{"compound": "amorphous HfO2 surface with an OH density of 6.7 nm⁻²", "system": "reaction O-H* + CoCp(CO)2 → O-Co(CO)2* + CpH (CoCp(CO)2 = dicarbonyl(cyclopentadienyl)cobalt), 1.19 nm² slab cell, gas phase at 10 Pa", "method": "transition-state theory on ωB97M-V//r2SCAN+rVV10", "remark": "r2SCAN+rVV10 missed its lab check on sticking probabilities; one patch of a glass that a learned potential made; other bonds change too; the saddle may be that of another motion; with estimated vibrations", "log10 of the rate constant of the reaction from the adsorbed state in s⁻¹ (250 °C)": -7.0}
{"compound": "clean TiN (100) facet", "system": "reaction CCTBA → Co2(CO)5(C6H10)* + CO* (CCTBA = dicobalt hexacarbonyl tert-butylacetylene) at a full inhibitor layer of butanethiol (bound by BuSH → C4H9S* + ½ H2; 5.6 per nm²), 1.78 nm² slab cell, gas phase at 10 Pa", "method": "transition-state theory on r2SCAN+rVV10", "remark": "not checked against measurements; from a constrained structure, not a true saddle; its electronic state is in doubt; the final products' energy is unknown; the reference layer relaxed to a lower form; with estimated vibrations", "log10 of the net rate per site in s⁻¹, ignoring competing reactions (150 °C)": -74.5, "log10 of the net rate per site in s⁻¹, ignoring competing reactions (250 °C)": -60.7, "log10 of the net rate per site in s⁻¹, ignoring competing reactions (350 °C)": -51.3}